Calculated properties

AlN, at the lattice parameters of GaN by RPBE -> calculated energy gap 3.17 eV; vs measured: unstrained AlN (2H, P63mc): band gap 6.2 eV (300 K)
AlRu (space group Pm-3m), at the lattice parameters of CoAl by AM05 -> calculated energy gap 0.00 eV
Ga4S3Se5Tl4 (space group P3m1), (0001) biaxial strain, ε = +2% by PBE+D3(BJ) -> calculated energy gap 0.00 eV
Cd4HgMg3Se8 (space group Pm), (010) biaxial strain, ε = +1% by B3LYP -> calculated energy gap 2.16 eV
In2O5P (space group P-1), (001) biaxial strain, ε = -1.5% by HSE06@PBE -> calculated energy gap 3.52 eV
PbSnS2 (space group Cm) by HSE (remark: doubtful: the step to a band edge, which was taken from another method's bands, may not hold here) -> calculated energy gap 0.36 eV; vs measured: PbSnS2 (Pnma): optical gap 1.05 eV
Mg5Zn3S8 (space group R3m), at 2.5 GPa by GGA-PBE -> calculated energy gap 0.69 eV
In3AlGa2P3As3 (space group P31m) by r2SCAN+D3(BJ) -> calculated energy gap 0.33 eV
Mo3Te8W (space group Pmm2), (010) biaxial strain, ε = -1.6% by HSE06@PBE -> calculated energy gap 1.08 eV
8H-SZn by PBE0@PBE -> calculated energy gap 4.18 eV; vs measured: band gap 3.83 eV (8H)
GeSi7 (space group P3m1) by HSE -> calculated energy gap 0.94 eV
CoCu2Ni (space group P4mm), -3.6% biaxial strain in (001), no Poisson relaxation by DFT-LDA -> calculated energy gap 0.00 eV
Cu2GaO4Sc (space group P-3m1) by r2SCAN0 -> calculated energy gap 3.52 eV
FeCoB2 (space group Pmn21), +3% uniaxial strain along [010] by GGA-PBEsol -> calculated energy gap 0.00 eV
HfPtS2Te2 (space group Pm), (001) biaxial strain, ε = +2% by rev-vdW-DF2 (remark: doubtful: the gap is so narrow that the bands may be crossed or inverted) -> calculated energy gap 0.02 eV
Cl4Zr (space group P2/c), (010) biaxial strain, ε = +1.2% by HSE06@PBE -> calculated energy gap 5.19 eV